bare TiSi<sub>2</sub>(001) in the C54 phase, tetrakis(ethylmethylamido)hafnium adsorbed, lateral cell area: 1.57 nm² by optB88-vdW//r2SCAN+rVV10 (remark: not checked against measurements; includes a rearrangement of the surface; the slab has a lower form) → molecular adsorption energy (negative if bound) -3.18 eV
InGaZnO<sub>4</sub> (amorphous, quench rate = 3 K/ps), In atom (bonded to 6 O; 3.19 Å from the defect) at an O vacancy holding one H (charge -1; as H on metal; the missing O was bonded to 2 Ga and 1 Zn; nearest metals Zn at 1.4 Å, Ga at 1.4 Å, Ga at 2.0 Å, Zn at 3.4 Å and Zn at 3.7 Å) by DFT (r2SCAN) (remark: such values missed their lab check, which had only other elements; a learned potential made the glass; it may ionize in a larger cell; metals trap two of the electrons, and in HSE06 such forms are almost never as stable as charge +1) → quadrupole coupling C_Q of ¹¹⁵In -127 MHz, field-gradient asymmetry η 0.49